Calculated properties

cleavage of CH$_{3}$CH(CH$_{2}$)NCHCNC(CH$_{2}$)CH$_{2}$* into CH$_{3}$CH(CH$_{2}$)NCHCNCCH$_{2}$* and CH$_{2}$* on δ-Ni$_{2}$Si(100) terminated by Ni (axis convention b < a < c); harmonic transition-state theory on RPBE//rev-vdW-DF2; log10 of the forward rate constant in s⁻¹ (200 °C): -1.0; log10 of the forward rate constant in s⁻¹ (300 °C): 1.4; log10 of the forward rate constant in s⁻¹ (400 °C): 3.0; log10 of the backward rate constant in s⁻¹ (300 °C, per site at unit coverages): 6.5
HCl adsorbed on bare 4H-SiC(11$\bar{2}$0), molecular adsorption, coverage 0.93 nm⁻²; RPA@PBEsol//r2SCAN+rVV10 (remark: not checked against measurements; at best metastable, as a reacted form is lower in r2SCAN+rVV10); adsorption energy (negative if bound): -0.33 eV
I substituting for one Rh atom 4.5 Å beneath the stepped Rh(211) surface; BEEF-vdW on rescaled rev-vdW-DF2 geometries (remark: the same calculation in rev-vdW-DF2 missed its lab check on pure metals); substitution energy (I taken from gaseous HI minus ½ H2, Rh returned to solid Rh): 2.37 eV
amorphous Al$_{2}$O$_{3}$ with 7.2 OH/nm², reaction O-H* + WCl5 → O-WCl4* + HCl at a full inhibitor layer of acetylacetone (enol) (bound by Hacac + OH* → C5H7O2* + H2O; 3.6 per nm²), less one molecule per cell,, lateral cell area: 1.11 nm²; r2SCAN+rVV10 (remark: not checked against measurements; one patch of a glass that a learned potential made; the slab has a lower form; the top may be a constrained point on the way into the layer); transition-state energy (relative to the separated reactants): -0.65 eV; shift of the transition-state energy by the inhibitor (inhibited less uninhibited surface, each at its best site): 0.75 eV
an isolated pair of neutral Ge and Y atoms, lowest electronic state found, classical scattering by the repulsive part of the potential, by centre-of-mass energy; scalar-relativistic MP2 (remark: not checked against measurements; less sure, as one determinant describes the pair poorly); momentum-transfer cross section (at 100 eV): 4.42 Å²; momentum-transfer cross section (at 300 eV): 2.68 Å²; momentum-transfer cross section (at 1000 eV): 1.44 Å²; momentum-transfer cross section (at 3000 eV): 0.767 Å²
α-quartz SiO2 (P3221), vacancy of Si next to interstitial H, charge 0, spin 1/2, about C1 symmetry, nucleus: O with 1 O at 1.33 Å, part of the defect and with the most spin; PBEsol on HSE06 geometries; isotropic ¹⁷O hyperfine coupling a: -17.7 MHz; axial ¹⁷O hyperfine coupling b (A∥ = a + 2b): -110 MHz; quadrupole coupling eQVzz/h of ¹⁷O: 19.1 MHz; net spin on the atom (in its Voronoi cell): 0.670 electrons
clean InAs(110), reaction HfCl4 → HfCl3* + Cl* (dissociative adsorption), 1.57 nm² slab cell; RPBE//r2SCAN+rVV10 (remark: r2SCAN+rVV10 missed its lab check on barriers); activation barrier (from the adsorbed state): 0.35 eV; transition-state energy (relative to the separated reactants): 0.49 eV; reverse barrier: -0.02 eV; overall barrier (largest rise from any state to a later one): 0.50 eV
InGaZnO$_{4}$ quenched into the amorphous state at 270 K ps⁻¹, O atom (bonded to 2 Ga and 1 Zn at 1.84 to 1.99 Å), pristine structure from quench run 2; r2SCAN with semicore states (remark: such values missed their lab check; a learned potential made the glass); quadrupole coupling C_Q of ¹⁷O: 5.46 MHz
aqueous half-reaction [RuO(OH)4] + H2O + 2 H⁺ + 2 e⁻ ⇌ [Ru(OH)4(H2O)2]; r2SCAN-D4/SMD//B3LYP-D4 with no outer waters (remark: the same calculation in ωB97M-V/SMD missed its lab check; the method's mean absolute error on like measurements is 0.26 V); standard reduction potential vs SHE: 0.54 V
gas-phase SOCl$_{2}$ fragmenting into SCl$_{2}$ and atomic oxygen; ωB97M-V//ωB97X-D3(BJ) (remark: not checked against measurements); bond dissociation energy at 0 K: 4.31 eV
an antiparallel bilayer of WS2 on MoS2 in AbA AcA stacking, sites lettered from the bottom, anions in capitals, strained to a common lattice; HSE06-D3(BJ) on r2SCAN+rVV10 geometries (remark: not checked against measurements); electrostatic potential step (vacuum above minus below): 8.6 mV
Si(001)-(2×1):Cl, reaction PH3(g) + Cl* → PH2* + HCl(g) (exchange with a surface group; the two bonds swap partners) at a surface Ge atom next to Si, 2.36 nm² slab cell; HSE06-D3(BJ)//r2SCAN+rVV10 (remark: not checked against measurements); activation barrier (from the adsorbed state): 0.62 eV; transition-state energy (relative to the separated reactants): 0.44 eV; reverse barrier (from an intermediate): 0.37 eV
the Ta vacancy on Si-terminated CuAl2-type Ta2Si(211), ideal cut; r2SCAN + transition-state theory with r2SCAN vibrations (remark: this method missed its lab check on pure metals' adatoms; may include the magnetism of the slab's underside; uses lower magnetic states in which it wasn't relaxed; another, rearranged cut of this plane is lower; this ideal face wouldn't be stable in equilibrium); log10 of the defect's own diffusion coefficient in cm²/s at 300 °C (across [-111]): -29.9
gaseous Mo(iPrCp)⁻, septet, anion of: (isopropylcyclopentadienyl)molybdenum; ωB97X-D3(BJ); shortest Mo-C distance (center to ligand): 2.564 Å; longest Mo-C distance (center to ligand): 2.575 Å
atomic O adlayer on Al-terminated Al$_{3}$Ta(110), simulation cell of 1.4 nm² in the surface plane; rev-vdW-DF2 (remark: lies above a mixture of thinner and denser layers in rev-vdW-DF2); work function (4.3 per nm²): 4.25 eV; mean Bader charge per adsorbate (4.3 per nm²): -1.67 e; work function (8.6 per nm²): 5.10 eV; work function (10.8 per nm²): 5.31 eV; mean Bader charge per adsorbate (10.8 per nm²): -1.64 e
an isolated pair of neutral B and As atoms, lowest electronic state found, relative to the separate atoms; scalar-relativistic MP2 (remark: not checked against measurements); interaction energy (0.35 Å apart): 972.5 eV; interaction energy (0.4 Å apart): 699.7 eV; interaction energy (0.45 Å apart): 502.3 eV; interaction energy (0.5 Å apart): 364.2 eV; interaction energy (0.6 Å apart): 201.1 eV; interaction energy (0.7 Å apart): 118.6 eV
O vacancy at the 180° domain boundary on the (010) plane in polar Pca2₁ ZrO$_{2}$, Pbca-like wall, tetragonal mode reversed, polar layers in registry, charge state +2, defect at (0.25, 0.75, 0.25) in the nonpolar parent cell, 3-fold coordinated O site, one defect per 54 Å² of wall, wall motion with O passing through the cation plane; PBEsol on r2SCAN+rVV10 geometries (remark: not checked against measurements; uncorrected for its images' field, which can attract the wall); barrier for the wall to step through the defect (easier direction): 0.858 eV; barrier for the wall to step through the defect (harder direction): 0.960 eV; highest overall climb for the wall to pass the defect (easier direction): 1.007 eV; highest overall climb for the wall to pass the defect (harder direction): 1.008 eV
isolated system of one neutral chlorine atom and one neutral silver atom, lowest electronic state found, relative to the separated-atom limit; scalar-relativistic Hartree-Fock (remark: not checked against measurements); interaction energy (0.25 Å apart): 8498.6 eV; interaction energy (0.3 Å apart): 5666.8 eV; interaction energy (0.35 Å apart): 3910.0 eV; interaction energy (0.4 Å apart): 2728.5 eV; interaction energy (0.45 Å apart): 1962.8 eV; interaction energy (0.5 Å apart): 1451.0 eV
appearance of Cl⁺ from gaseous GaCl$_{2}$(OCH$_{2}$CF$_{3}$) under electron impact (co-products: GaCl(OCH$_{2}$CF$_{3}$) + 2 e⁻); B2GP-PLYP-D3(BJ)//ωB97X-D3(BJ) (remark: not checked against measurements); thermochemical threshold energy at 0 K: 17.07 eV
F_ads on free-standing monolayer penta-PdS$_{2}$; r2SCAN+rVV10 + spin-orbit coupling (remark: such values missed their lab check); transition level above valence band (+1/0): 0.25 eV; transition level below conduction band (+1/0): 1.16 eV; transition level relative to the vacuum level (+1/0): -5.49 eV; transition level above valence band (0/-1): 0.97 eV; transition level below conduction band (0/-1): 0.44 eV; transition level relative to the vacuum level (0/-1): -4.77 eV
aqueous-phase [Ce(OH)$_{3}$(H$_{2}$O)$_{3}$], spin doublet, distorted octahedral coordination; B3LYP-D4/C-PCM with no outer waters; O-H bond length of the most positive H: 0.970 Å; zero-point energy: 263.5 kJ/mol; coordination number of Ce: 6
the gas-phase dissociative ionization e⁻ + Mo(PF3)3 → Mo(PF3)2⁺ + PF3 + 2 e⁻; r2SCAN-D4//ωB97X-D3(BJ) (remark: not checked against measurements; a ground state's spin is unsure); thermochemical threshold energy at 0 K: 9.66 eV
O dangling bond (backed by one Si) with added H near the interface of SiO2 on Si(001), in the amorphous SiO$_{2}$, 4.0 Å away from interface 1; HSE06 (remark: one site in one model; a lower structure may be missing; the defect moves or rebonds away from this site; this method missed its lab check); binding energy (positive if bound) relative to interstitial H 2.3 Å into the amorphous SiO2 (Fermi level at the CBM of Si): 2.49 eV
monoclinic (P21/c) HfO2 with Gd on 12.5% of the cation sites and Ta on 12.5% of the cation sites, stress-free, one quasi-random Hf24Gd4Ta4O64 cell; r2SCAN+rVV10; mean static permittivity (at fixed strain): 18.7; lowest principal static permittivity (at fixed strain): 15.0; middle principal static permittivity (at fixed strain): 19.6; highest principal static permittivity (at fixed strain): 21.5